Simulation summary

Task: estimate the scalar-relativistic r2SCAN result for an isolated pair of neutral Al and W atoms (lowest electronic state found, classical scattering by the repulsive part of the potential, W striking Al at rest, by laboratory energy) (remark: not checked against measurements).
Answer: nuclear contribution to the stopping cross section at 781 eV 679 eV Å², nuclear contribution to the stopping cross section at 2344 eV 1230 eV Å², nuclear contribution to the stopping cross section at 7814 eV 2100 eV Å² and nuclear contribution to the stopping cross section at 23441 eV 3190 eV Å²

Q: What does scalar-relativistic r2SCAN give for an isolated neutral B–Ti atom pair (lowest-energy electronic solution found, classical scattering integral over the repulsive part of the pair potential, B impact on Ti at rest, energy as E$_{lab}$) (remark: not checked against measurements)?
A: The nuclear contribution to the stopping cross section at 123 eV is 67.7 eV Å², the nuclear contribution to the stopping cross section at 368 eV is 112 eV Å², the nuclear contribution to the stopping cross section at 1226 eV is 154 eV Å² and the nuclear contribution to the stopping cross section at 3678 eV is 180 eV Å².

Task: estimate the scalar-relativistic r2SCAN result for an isolated neutral Pt–Hg atom pair (lowest-energy electronic solution found, classical scattering integral over the repulsive part of the pair potential, Pt impact on Hg at rest, energy as E$_{lab}$) (remark: not checked against measurements).
Answer: nuclear contribution to the stopping cross section at 197 eV 586 eV Å², nuclear contribution to the stopping cross section at 592 eV 1170 eV Å², nuclear contribution to the stopping cross section at 1973 eV 2310 eV Å² and nuclear contribution to the stopping cross section at 5918 eV 4030 eV Å²

Task: estimate the scalar-relativistic r2SCAN result for an isolated neutral Ru–Hg atom pair (lowest-energy electronic solution found, classical scattering integral over the repulsive part of the pair potential, Hg impact on Ru at rest, energy as E$_{lab}$) (remark: not checked against measurements).
Answer: nuclear contribution to the stopping cross section at 298 eV 730 eV Å², nuclear contribution to the stopping cross section at 895 eV 1410 eV Å², nuclear contribution to the stopping cross section at 2985 eV 2750 eV Å² and nuclear contribution to the stopping cross section at 8954 eV 4660 eV Å²

Task: estimate the scalar-relativistic r2SCAN result for an isolated neutral K–Pt atom pair (lowest-energy electronic solution found, classical scattering integral over the repulsive part of the pair potential, K impact on Pt at rest, energy as E$_{lab}$) (remark: not checked against measurements).
Answer: nuclear contribution to the stopping cross section at 120 eV 141 eV Å², nuclear contribution to the stopping cross section at 360 eV 269 eV Å², nuclear contribution to the stopping cross section at 1200 eV 501 eV Å² and nuclear contribution to the stopping cross section at 3601 eV 784 eV Å²

Task: estimate the scalar-relativistic r2SCAN result for an isolated neutral In–Bi atom pair (lowest-energy electronic solution found, classical scattering integral over the repulsive part of the pair potential, In impact on Bi at rest, energy as E$_{lab}$) (remark: not checked against measurements).
Answer: nuclear contribution to the stopping cross section at 155 eV 418 eV Å², nuclear contribution to the stopping cross section at 465 eV 835 eV Å², nuclear contribution to the stopping cross section at 1549 eV 1630 eV Å² and nuclear contribution to the stopping cross section at 4648 eV 2730 eV Å²

Task: estimate the scalar-relativistic r2SCAN result for an isolated neutral Br–Lu atom pair (lowest-energy electronic solution found, classical scattering integral over the repulsive part of the pair potential, Lu impact on Br at rest, energy as E$_{lab}$) (remark: not checked against measurements).
Answer: nuclear contribution to the stopping cross section at 319 eV 674 eV Å², nuclear contribution to the stopping cross section at 957 eV 1270 eV Å², nuclear contribution to the stopping cross section at 3190 eV 2370 eV Å² and nuclear contribution to the stopping cross section at 9569 eV 3970 eV Å²

Q: What does scalar-relativistic r2SCAN give for an isolated neutral Li–In atom pair (lowest-energy electronic solution found, classical scattering integral over the repulsive part of the pair potential, In impact on Li at rest, energy as E$_{lab}$) (remark: not checked against measurements)?
A: The nuclear contribution to the stopping cross section at 1754 eV is 408 eV Å², the nuclear contribution to the stopping cross section at 5263 eV is 635 eV Å², the nuclear contribution to the stopping cross section at 17544 eV is 890 eV Å² and the nuclear contribution to the stopping cross section at 52633 eV is 1070 eV Å².